DFT results

r2SCAN+rVV10 predicts that a single Ru adatom on Ru(0001) with Mn in a quarter of its top layer (remark: this method missed its lab check on metal adatoms; the added element's arrangement is assumed) has an E_ads (vs. isolated atom, negative = bound) of -5.447 eV.
r2SCAN+rVV10 predicts that a single Cu adatom on the W_0.75Cr_0.25 top layer of W(110) (remark: this method missed its lab check on metal adatoms; the slab's magnetism may be an artefact; the added element's arrangement is assumed) has an E_ads (vs. isolated atom, negative = bound) of -3.972 eV.